Computed values

Within DFT-r2SCAN, a substitutional Sn impurity paired with a substitutional Bi impurity in Ge (at the measured lattice, charge +1) is found to have a Bader charge of Ge (mean over 3 atoms 3.2 Å from the defect's centre) of -0.09 e, a Bader charge of Ge (mean over 3 atoms 3.4 Å from the defect's centre) of -0.01 e, a Bader charge of Ge (mean over 2 atoms 4.2 Å from the defect's centre) of 0.01 e, a Bader charge of Ge (mean over 5 atoms 4.3 Å from the defect's centre) of 0.01 e, a Bader charge of Ge (mean over 3 atoms 5.1 Å from the defect's centre) of 0.01 e and a Bader charge of Ge (mean over 3 atoms 5.2 Å from the defect's centre) of 0.01 e.